First-principles data

Q: What does DFT (r2SCAN) give for the potassium iridium silver hydride K$_2$IrAgH$_6$ (space group P$\bar{3}$m1, #164)?
A: The number of electrons in occupied 1s states per H atom is 1.3 and the occupied H 1s band centre relative to the VBM is -2.75 eV.

Q: What does DFT (r2SCAN) give for K2Be3SiAs4 (space group C222)?
A: The number of electrons in occupied 3p states per K atom is 6.0, the occupied K 3p band centre relative to the VBM is -14.84 eV, the number of electrons in occupied 3p states per Si atom is 2.3, the number of electrons in occupied 4s states per As atom is 1.5, the occupied As 4s band centre relative to the VBM is -10.34 eV and the number of electrons in occupied 4p states per As atom is 3.8.

Task: estimate the DFT (r2SCAN) result for Zr2CoGa3 (space group P63/mmc).
Answer: number of electrons in occupied 4d states per Zr atom 3.1, DOS-weighted average of E − E$_F$ over occupied Zr 4d states -1.87 eV, number of electrons in occupied 3d states per Co atom 7.8, DOS-weighted average of E − E$_F$ over occupied Co 3d states -1.97 eV, number of electrons in occupied 4s states per Ga atom 1.0 and DOS-weighted average of E − E$_F$ over occupied Ga 4s states -7.12 eV

Task: estimate the DFT (r2SCAN) result for Sc2Cd2C (space group R-3m).
Answer: number of electrons in occupied 3d states per Sc atom 1.8, number of electrons in occupied 4d states per Cd atom 10, DOS-weighted average of E − E$_F$ over occupied Cd 4d states -9.09 eV, number of electrons in occupied 2p states per C atom 3.5 and DOS-weighted average of E − E$_F$ over occupied C 2p states -2.47 eV

Task: estimate the r2SCAN+U+rVV10 result for the cesium silver nickel chloride Cs$_2$AgNiCl$_6$ (space group I4/mmm, #139).
Answer: number of electrons in occupied 5p states per Cs atom 6.0, DOS-weighted average of E − E$_F$ over occupied Cs 5p states -6.44 eV, number of electrons in occupied 4d states per Ag atom 9.6, DOS-weighted average of E − E$_F$ over occupied Ag 4d states -3.32 eV, number of electrons in occupied 3d states per Ni atom 8.3 and DOS-weighted average of E − E$_F$ over occupied Ni 3d states -3.79 eV

Task: estimate the DFT (r2SCAN) result for Ag3AuF6 (space group P21/c).
Answer: number of electrons in occupied 4d states per Ag atom 9.9, occupied Ag 4d band centre relative to the VBM -1.37 eV, number of electrons in occupied 5d states per Au atom 8.7, occupied Au 5d band centre relative to the VBM -4.14 eV, number of electrons in occupied 2p states per F atom 5.6 and occupied F 2p band centre relative to the VBM -4.27 eV

Task: estimate the r2SCAN+U+rVV10 result for the potassium zinc vanadium chloride KZnVCl$_6$ (space group C2/c, #15).
Answer: number of electrons in occupied 3p states per Cl atom 5.6 and occupied Cl 3p band centre relative to the VBM -2.31 eV

Task: estimate the DFT (r2SCAN) result for Zr$_2$Co$_3$Ga$_4$ intermetallic (space group Fmmm, #69).
Answer: number of electrons in occupied 4p states per Ga atom 2.3 and DOS-weighted average of E − E$_F$ over occupied Ga 4p states -3.50 eV

Q: What does r2SCAN+rVV10 give for Ba2SrNpS6 (space group P21/c)?
A: The number of electrons in occupied 5p states per Ba atom is 6.0, the occupied Ba 5p band centre relative to the VBM is -11.85 eV, the number of electrons in occupied 6d states per Np atom is 2.8, the number of electrons in occupied 5f states per Np atom is 3.9, the occupied Np 5f band centre relative to the VBM is -1.02 eV and the number of electrons in occupied 3p states per S atom is 4.9.

Q: What does DFT (r2SCAN) give for GaLiSiO$_4$ (space group Pna2$_1$, #33)?
A: The number of electrons in occupied 2p states per O atom is 5.1 and the occupied O 2p band centre relative to the VBM is -2.05 eV.

Q: What does DFT (r2SCAN) give for ZrTa2B6 (space group P6/mmm)?
A: The number of electrons in occupied 4d states per Zr atom is 3.1, the DOS-weighted average of E − E$_F$ over occupied Zr 4d states is -4.76 eV, the number of electrons in occupied 5d states per Ta atom is 3.9, the DOS-weighted average of E − E$_F$ over occupied Ta 5d states is -4.71 eV, the number of electrons in occupied 2p states per B atom is 2.5 and the DOS-weighted average of E − E$_F$ over occupied B 2p states is -6.27 eV.

Task: estimate the DFT (r2SCAN) result for Ba$_2$Zn$_3$Ga$_4$Sn intermetallic (space group P$\bar{4}$m2, #115).
Answer: number of electrons in occupied 5p states per Ba atom 5.9, DOS-weighted average of E − E$_F$ over occupied Ba 5p states -13.51 eV, number of electrons in occupied 3d states per Zn atom 10, DOS-weighted average of E − E$_F$ over occupied Zn 3d states -7.38 eV, number of electrons in occupied 4s states per Ga atom 1.5 and DOS-weighted average of E − E$_F$ over occupied Ga 4s states -5.98 eV

Q: What does DFT (r2SCAN) give for FeCu$_2$SiS$_4$ (space group I$\bar{4}$2m, #121)?
A: The number of electrons in occupied 3d states per Cu atom is 9.7, the occupied Cu 3d band centre relative to the VBM is -1.87 eV, the number of electrons in occupied 3d states per Fe atom is 6.4, the occupied Fe 3d band centre relative to the VBM is -2.85 eV, the number of electrons in occupied 3p states per Si atom is 2.2 and the number of electrons in occupied 3p states per S atom is 4.8.

Q: What does r2SCAN+U give for the barium manganese niobium oxide Ba$_2$MnNbO$_6$ (space group C2/c, #15)?
A: The number of electrons in occupied 2p states per O atom is 5.1 and the occupied O 2p band centre relative to the VBM is -2.83 eV.

Task: estimate the DFT (r2SCAN) result for Nb2VRu (space group P4/mmm).
Answer: number of electrons in occupied 4d states per Nb atom 4.2, DOS-weighted average of E − E$_F$ over occupied Nb 4d states -2.47 eV, number of electrons in occupied 3d states per V atom 3.9, DOS-weighted average of E − E$_F$ over occupied V 3d states -1.37 eV, number of electrons in occupied 4d states per Ru atom 7.2 and DOS-weighted average of E − E$_F$ over occupied Ru 4d states -3.23 eV

Task: estimate the r2SCAN+rVV10 result for PdPS$_4$ (space group P$\bar{1}$, #2).
Answer: number of electrons in occupied 4d states per Pd atom 8.8, DOS-weighted average of E − E$_F$ over occupied Pd 4d states -2.46 eV, number of electrons in occupied 3p states per P atom 2.8, number of electrons in occupied 3p states per S atom 4.4 and DOS-weighted average of E − E$_F$ over occupied S 3p states -2.77 eV

Task: estimate the DFT (r2SCAN) result for MgRhAu intermetallic (space group Cm, #8).
Answer: number of electrons in occupied 4d states per Rh atom 8.7, DOS-weighted average of E − E$_F$ over occupied Rh 4d states -1.69 eV, number of electrons in occupied 5d states per Au atom 9.7 and DOS-weighted average of E − E$_F$ over occupied Au 5d states -4.77 eV

Task: estimate the DFT (r2SCAN) result for the mercury platinum oxide HgPtO$_2$ (space group R$\bar{3}$m, #166).
Answer: number of electrons in occupied 5d states per Hg atom 10, DOS-weighted average of E − E$_F$ over occupied Hg 5d states -6.68 eV, number of electrons in occupied 5d states per Pt atom 7.7, DOS-weighted average of E − E$_F$ over occupied Pt 5d states -5.39 eV, number of electrons in occupied 2p states per O atom 4.8 and DOS-weighted average of E − E$_F$ over occupied O 2p states -6.21 eV

Task: estimate the r2SCAN+rVV10 result for InSr$_2$GeTe$_5$ (space group Cmc2$_1$, #36).
Answer: number of electrons in occupied 5s states per In atom 1.1, DOS-weighted average of E − E$_F$ over occupied In 5s states -6.13 eV, number of electrons in occupied 5p states per In atom 1.8, number of electrons in occupied 4s states per Ge atom 1.8, DOS-weighted average of E − E$_F$ over occupied Ge 4s states -7.41 eV and number of electrons in occupied 4p states per Ge atom 2.2

Task: estimate the DFT (r2SCAN) result for LaPd$_2$Zn$_{10}$ intermetallic (space group Fmmm, #69).
Answer: number of electrons in occupied 5d states per La atom 3.1, DOS-weighted average of E − E$_F$ over occupied La 5d states -2.17 eV, number of electrons in occupied 4f states per La atom 0.2, DOS-weighted average of E − E$_F$ over occupied La 4f states -1.92 eV, number of electrons in occupied 4d states per Pd atom 9.5 and DOS-weighted average of E − E$_F$ over occupied Pd 4d states -3.32 eV

Task: estimate the DFT (r2SCAN) result for Zr$_5$Co$_2$Ni intermetallic (space group I4/mcm, #140).
Answer: number of electrons in occupied 4d states per Zr atom 3.1, DOS-weighted average of E − E$_F$ over occupied Zr 4d states -1.94 eV, number of electrons in occupied 3d states per Co atom 7.9, DOS-weighted average of E − E$_F$ over occupied Co 3d states -1.95 eV, number of electrons in occupied 3d states per Ni atom 8.7 and DOS-weighted average of E − E$_F$ over occupied Ni 3d states -2.37 eV

Q: What does DFT (r2SCAN) give for the yttrium aluminum tin silicide Y$_2$Al$_2$SnSi (space group Amm2, #38)?
A: The number of electrons in occupied 4d states per Y atom is 2.2, the DOS-weighted average of E − E$_F$ over occupied Y 4d states is -2.28 eV, the number of electrons in occupied 3p states per Al atom is 2.1, the DOS-weighted average of E − E$_F$ over occupied Al 3p states is -3.81 eV, the number of electrons in occupied 5s states per Sn atom is 1.2 and the DOS-weighted average of E − E$_F$ over occupied Sn 5s states is -7.81 eV.

Q: What does DFT (r2SCAN) give for U2Ni3CuSi4 (space group P-4m2)?
A: The number of electrons in occupied 3d states per Cu atom is 9.6, the DOS-weighted average of E − E$_F$ over occupied Cu 3d states is -3.92 eV, the number of electrons in occupied 3p states per Si atom is 2.9 and the DOS-weighted average of E − E$_F$ over occupied Si 3p states is -3.57 eV.

Task: estimate the r2SCAN+U+rVV10 result for the thallium vanadium chloride TlVCl$_3$ (space group P6$_3$/mmc, #194).
Answer: number of electrons in occupied 6s states per Tl atom 2.0, occupied Tl 6s band centre relative to the VBM -4.72 eV, number of electrons in occupied 6p states per Tl atom 0.7, number of electrons in occupied 3d states per V atom 3.7, occupied V 3d band centre relative to the VBM -1.04 eV and number of electrons in occupied 3p states per Cl atom 5.5

Q: What does r2SCAN+rVV10 give for FrAcMnSe3 (space group Cmcm)?
A: The number of electrons in occupied 3d states per Mn atom is 5.3, the occupied Mn 3d band centre relative to the VBM is -2.53 eV, the number of electrons in occupied 6d states per Ac atom is 1.9, the number of electrons in occupied 5f states per Ac atom is 0.5, the occupied Ac 5f band centre relative to the VBM is -2.27 eV and the number of electrons in occupied 4p states per Se atom is 4.8.

Task: estimate the DFT (r2SCAN) result for MgPd$_5$Au$_6$ intermetallic (space group Cmmm, #65).
Answer: number of electrons in occupied 4d states per Pd atom 9.5, DOS-weighted average of E − E$_F$ over occupied Pd 4d states -2.19 eV, number of electrons in occupied 5d states per Au atom 9.7 and DOS-weighted average of E − E$_F$ over occupied Au 5d states -4.28 eV

Q: What does r2SCAN+rVV10 give for Bi3Te (space group Pmm2)?
A: The number of electrons in occupied 5p states per Te atom is 4.2 and the DOS-weighted average of E − E$_F$ over occupied Te 5p states is -3.31 eV.

Q: What does DFT (r2SCAN) give for UTl$_2$Te$_3$O$_{12}$ (space group R$\bar{3}$m, #166)?
A: The number of electrons in occupied 2p states per O atom is 4.8 and the DOS-weighted average of E − E$_F$ over occupied O 2p states is -4.65 eV.

Q: What does DFT (r2SCAN) give for the manganese tantalum selenide Mn$_3$Ta$_2$Se$_8$ (space group Pbam, #55)?
A: The number of electrons in occupied 3d states per Mn atom is 5.4, the DOS-weighted average of E − E$_F$ over occupied Mn 3d states is -2.91 eV, the number of electrons in occupied 5d states per Ta atom is 3.9, the number of electrons in occupied 4p states per Se atom is 4.5 and the DOS-weighted average of E − E$_F$ over occupied Se 4p states is -3.11 eV.

Task: estimate the DFT (r2SCAN) result for La$_4$Pd$_{12}$Ga intermetallic (space group Im$\bar{3}$m, #229).
Answer: number of electrons in occupied 5d states per La atom 2.0, DOS-weighted average of E − E$_F$ over occupied La 5d states -3.32 eV, number of electrons in occupied 4f states per La atom 0.2, DOS-weighted average of E − E$_F$ over occupied La 4f states -2.89 eV, number of electrons in occupied 4d states per Pd atom 9.3 and DOS-weighted average of E − E$_F$ over occupied Pd 4d states -3.28 eV

Q: What does DFT (r2SCAN) give for Zr$_2$RhAl intermetallic (space group Amm2, #38)?
A: The number of electrons in occupied 4d states per Zr atom is 3.0, the DOS-weighted average of E − E$_F$ over occupied Zr 4d states is -2.06 eV, the number of electrons in occupied 4d states per Rh atom is 8.3, the DOS-weighted average of E − E$_F$ over occupied Rh 4d states is -3.03 eV, the number of electrons in occupied 3p states per Al atom is 2.3 and the DOS-weighted average of E − E$_F$ over occupied Al 3p states is -2.44 eV.

Q: What does r2SCAN+U give for MoW$_3$Na$_2$K$_2$O$_{12}$ (space group Amm2, #38)?
A: The number of electrons in occupied 2p states per O atom is 4.9 and the DOS-weighted average of E − E$_F$ over occupied O 2p states is -5.17 eV.